Task: estimate the DFT (r2SCAN) result for an H on metal at an O vacancy holding two H (charge +2) in non-crystalline Ga-Zn oxide of metal composition Ga:Zn = 1:5 (remark: such values missed their lab check, which had only other elements; a learned potential made the glass; some sites include a lasting rearrangement of the glass).
Answer: site-averaged ²H NMR quadrupolar coupling magnitude C_Q (7 sites) 0.056 MHz, minimum magnitude of the ²H quadrupolar coupling constant C_Q over 7 sites 0.039 MHz, maximum magnitude of the ²H quadrupolar coupling constant C_Q over 7 sites 0.072 MHz, 1σ spread in the magnitude of C_Q(²H) across 7 sites 0.013 MHz, ⟨abs(C_Q)⟩ of ²H over 4 sites bonded to 1 Ga and 1 Zn 0.066 MHz and ²H NQCC magnitude abs(C_Q), averaged over the 3 sites where it is bonded to 2 Zn 0.043 MHz

Task: estimate the HSE06 on r2SCAN geometries result for an H on metal at an O vacancy holding one H (charge +1) in non-crystalline In-Zn oxide of metal composition In:Zn = 1:5 (remark: such values missed their lab check, which had only other elements; a learned potential made the glass; some sites include a lasting rearrangement of the glass).
Answer: site-averaged ²H NMR quadrupolar coupling magnitude C_Q (19 sites) 0.050 MHz, minimum magnitude of the ²H quadrupolar coupling constant C_Q over 19 sites 0.029 MHz, maximum magnitude of the ²H quadrupolar coupling constant C_Q over 19 sites 0.067 MHz, 1σ spread in the magnitude of C_Q(²H) across 19 sites 0.011 MHz, ⟨abs(C_Q)⟩ of ²H over 7 sites bonded to 1 In and 1 Zn 0.049 MHz and ²H NQCC magnitude abs(C_Q), averaged over the 7 sites where it is bonded to 2 Zn 0.056 MHz

Task: estimate the DFT (r2SCAN) result for an H on metal at an O vacancy holding two H (charge 0) in amorphous In-Ga-Zn oxide (In:Ga:Zn = 1:3:6) (remark: such values missed their lab check, which had only other elements; a learned potential made the glass; some sites include a lasting rearrangement of the glass).
Answer: ²H NQCC magnitude abs(C_Q), averaged over the 4 sites where it is bonded to 2 Zn 0.059 MHz

Q: What does HSE06 on r2SCAN geometries give for a hydroxyl's H at an O vacancy holding two H (charge +2) in non-crystalline In–Ga–Zn oxide with [In]:[Ga]:[Zn] = 2:1:3 (remark: such values missed their lab check, which had only other elements; a learned potential made the glass; some sites include a lasting rearrangement of the glass)?
A: The site-averaged ²H NMR quadrupolar coupling magnitude C_Q (7 sites) is 0.216 MHz, the minimum magnitude of the ²H quadrupolar coupling constant C_Q over 7 sites is 0.119 MHz, the maximum magnitude of the ²H quadrupolar coupling constant C_Q over 7 sites is 0.302 MHz and the 1σ spread in the magnitude of C_Q(²H) across 7 sites is 0.067 MHz.

Task: estimate the DFT (r2SCAN) result for an H on metal at interstitial H (charge -1) in amorphous Ga-Zn oxide (Ga:Zn = 1:2) (remark: such values missed their lab check, which had only other elements; a learned potential made the glass; some sites include a lasting rearrangement of the glass; most sites probably have a lower form).
Answer: ²H NQCC magnitude abs(C_Q), averaged over the 16 sites where it is bonded to 2 Zn 0.062 MHz

Task: estimate the LAK on r2SCAN geometries result for an H on metal at an O vacancy holding two H (charge 0) in non-crystalline In–Ga–Zn oxide with [In]:[Ga]:[Zn] = 2:1:2 (remark: such values missed their lab check, which had only other elements; a learned potential made the glass; some sites include a lasting rearrangement of the glass).
Answer: site-averaged ²H NMR quadrupolar coupling magnitude C_Q (14 sites) 0.062 MHz, minimum magnitude of the ²H quadrupolar coupling constant C_Q over 14 sites 0.028 MHz, maximum magnitude of the ²H quadrupolar coupling constant C_Q over 14 sites 0.090 MHz and 1σ spread in the magnitude of C_Q(²H) across 14 sites 0.016 MHz

Q: What does LAK on r2SCAN geometries give for an H on metal at interstitial H (charge -1) in non-crystalline In-Ga oxide of metal composition In:Ga = 2:1 (remark: such values missed their lab check, which had only other elements; a learned potential made the glass; some sites aren't minima in HSE06; some sites include a lasting rearrangement of the glass; most sites probably have a lower form)?
A: The ²H NQCC magnitude abs(C_Q), averaged over the 14 sites where it is bonded to 2 In is 0.056 MHz, the ²H NQCC magnitude abs(C_Q), averaged over the 3 sites where it is bonded to 3 In is 0.044 MHz and the ⟨abs(C_Q)⟩ of ²H over 8 sites bonded to 1 In and 1 Ga is 0.069 MHz.

Q: What does LAK on r2SCAN geometries give for a hydroxyl's H at interstitial H (charge -1; with two electrons trapped on metals) in amorphous In-Ga-Zn oxide (In:Ga:Zn = 3:2:1) (remark: such values missed their lab check, which had only other elements; a learned potential made the glass; most sites may ionize in a larger cell; some sites aren't minima in HSE06; some sites include a lasting rearrangement of the glass; most sites are probably less stable than at charge +1)?
A: The site-averaged ²H NMR quadrupolar coupling magnitude C_Q (32 sites) is 0.236 MHz, the minimum magnitude of the ²H quadrupolar coupling constant C_Q over 32 sites is 0.133 MHz, the maximum magnitude of the ²H quadrupolar coupling constant C_Q over 32 sites is 0.303 MHz, the 1σ spread in the magnitude of C_Q(²H) across 32 sites is 0.051 MHz, the site-averaged ²H NMR quadrupolar coupling magnitude C_Q (9 sites whose oxygen is bonded to 2 indium and 1 gallium neighbours) is 0.217 MHz and the site-averaged ²H NMR quadrupolar coupling magnitude C_Q (3 sites whose oxygen is bonded to 2 indium and 1 zinc neighbours) is 0.269 MHz.

Task: estimate the DFT (r2SCAN) result for a hydroxyl's H at interstitial H (charge -1; with two electrons trapped on metals) in amorphous InGaZnO4 (remark: such values missed their lab check, which had only other elements; a learned potential made the glass; some sites may ionize in a larger cell; some sites aren't minima in HSE06; most sites include a lasting rearrangement of the glass; most sites are probably less stable than at charge +1).
Answer: site-averaged ²H NMR quadrupolar coupling magnitude C_Q (64 sites) 0.242 MHz, minimum magnitude of the ²H quadrupolar coupling constant C_Q over 64 sites 0.149 MHz, maximum magnitude of the ²H quadrupolar coupling constant C_Q over 64 sites 0.307 MHz, 1σ spread in the magnitude of C_Q(²H) across 64 sites 0.038 MHz and ⟨abs(C_Q)⟩ of ²H over 5 sites whose O is bonded to 2 Ga 0.233 MHz

Q: What does DFT (r2SCAN) give for a hydroxyl's H at interstitial H (charge +1) in non-crystalline In–Ga–Zn oxide with [In]:[Ga]:[Zn] = 5:1:6 (remark: such values missed their lab check, which had only other elements; a learned potential made the glass; some sites aren't minima in HSE06; some sites include a lasting rearrangement of the glass)?
A: The site-averaged ²H NMR quadrupolar coupling magnitude C_Q (30 sites) is 0.240 MHz, the minimum magnitude of the ²H quadrupolar coupling constant C_Q over 30 sites is 0.128 MHz, the maximum magnitude of the ²H quadrupolar coupling constant C_Q over 30 sites is 0.304 MHz, the 1σ spread in the magnitude of C_Q(²H) across 30 sites is 0.051 MHz, the site-averaged ²H NMR quadrupolar coupling magnitude C_Q (11 sites whose oxygen is bonded to 2 indium and 1 zinc neighbours) is 0.242 MHz and the ⟨abs(C_Q)⟩ of ²H over 7 sites whose O is bonded to 3 In is 0.241 MHz.

Q: What does LAK on r2SCAN geometries give for an H on metal at an O vacancy holding two H (charge 0) in non-crystalline In–Ga–Zn oxide with [In]:[Ga]:[Zn] = 3:1:2 (remark: such values missed their lab check, which had only other elements; a learned potential made the glass; some sites include a lasting rearrangement of the glass)?
A: The site-averaged ²H NMR quadrupolar coupling magnitude C_Q (16 sites) is 0.060 MHz, the minimum magnitude of the ²H quadrupolar coupling constant C_Q over 16 sites is 0.026 MHz, the maximum magnitude of the ²H quadrupolar coupling constant C_Q over 16 sites is 0.091 MHz, the 1σ spread in the magnitude of C_Q(²H) across 16 sites is 0.016 MHz, the ²H NQCC magnitude abs(C_Q), averaged over the 6 sites where it is bonded to 2 In is 0.057 MHz and the ⟨abs(C_Q)⟩ of ²H over 3 sites bonded to 1 In and 1 Zn is 0.070 MHz.

Task: estimate the HSE06 on r2SCAN geometries result for an H on metal at an O vacancy holding two H (charge +2) in non-crystalline In–Ga–Zn oxide with [In]:[Ga]:[Zn] = 1:3:2 (remark: such values missed their lab check, which had only other elements; a learned potential made the glass; some sites include a lasting rearrangement of the glass).
Answer: site-averaged ²H NMR quadrupolar coupling magnitude C_Q (8 sites) 0.067 MHz, minimum magnitude of the ²H quadrupolar coupling constant C_Q over 8 sites 0.033 MHz, maximum magnitude of the ²H quadrupolar coupling constant C_Q over 8 sites 0.106 MHz and 1σ spread in the magnitude of C_Q(²H) across 8 sites 0.024 MHz